When trigonal ordered GaP0.5As0.375Sb0.125 (P3m1, No. 156) (in the In8P4As3Sb lattice) is calculated with PBEsol (remark: without LO-TO splitting), the maximum zone-center phonon frequency (no LO-TO splitting) is 282 1/cm.

We ran r2SCAN on Pt4Pd3Si (I4/mmm) and found that its lattice constant a is 3.947 Å, its lattice parameter c is 15.11 Å, its theoretical density is 15.91 g cm⁻³, its mean distance to the closest neighbouring atom is 2.689 Å, its shortest bond length from Pt to its first coordination sphere is 2.657 Å and its longest Pt–neighbour distance in the first coordination sphere is 2.831 Å.

When trigonal Pb2BO3Br (P321, No. 150) is calculated with r2SCAN, the atomic volume is 21 Å³/atom.

When orthorhombic Ir3Mg (Cmmm, No. 65) is calculated with HSE12, the calculated energy band gap is 0.0 eV.

We ran WC on trigonal Ti2N2Se (P-3m1, No. 164) (in the Zr2N2Se lattice) and found that its electronic density of states near the Fermi level (within about 0.2 eV) is 0.259 states/eV per atom.

We ran PBEsol on cubic NaLaRuH6 (F-43m, No. 216) and found that its lowest zone-center optical phonon frequency (negative if imaginary) is 156.9 1/cm, its mean clamped-ion dielectric constant is 5.553, its n_∞ (orientational average) is 2.357 and its optical birefringence (extraordinary minus ordinary) is 0.000.

We ran PBEsol+DMFT on monoclinic ScNbS4 (P2/c, No. 13) and found that its calculated energy band gap is 0.6 eV.

When rhombohedral SrIn2P2 (R-3m, No. 166) is calculated with vdW-DF-cx (remark: doubtful: the gap is so narrow that the bands may be crossed or inverted), the calculated energy band gap is 0.1 eV.

We ran HSE12s on monoclinic Ti6Al3CN2 (C2/m, No. 12) and found that its electronic density of states near the Fermi level (within about 0.4 eV) is 0.360 states/eV per atom.

When Sc4Ru3Ir (Im-3m) is calculated with PET-OMAD-S (machine-learned potential), the polycrystalline transverse sound velocity is 2.618 km/s and the θ_D^el is 347.1 K.

We ran HSE06 on tetragonal Ti8NbVCo2 (I4/mmm, No. 139) (+3% biaxial strain parallel to (001), zero out-of-plane strain) and found that its electronic density of states near the Fermi level (within about 0.4 eV) is 1.187 states/eV per atom.

When hexagonal Sc3ZnC (P6_3/m, No. 176) is calculated with PBEsol, the electronic density of states near the Fermi level (within about 0.2 eV) is 0.721 states/eV per atom, the elastic constant C11 is 134.4 GPa, the elastic constant C12 is 64.37 GPa, the elastic constant C13 is 35.91 GPa, the elastic constant C33 is 44.94 GPa and the elastic constant C44 is -1.41 GPa.